DFT results

[r²SCAN+rVV10] amorphous phase of TiSi2O6, reaction Ti-O + NH3 → Ti-NH2 + H-O of one molecule with one Ti-O bond, at one 1.79 Å bond picked as typical, with the attacked Ti bonded to 5 O, and the leaving O to 2 Ti at an angle of 120° to the bond, before the molecule comes (remark: a learned potential made the glass): Bader charge of the attacked Ti = 2.28 e, Bader charge of the leaving O = -1.07 e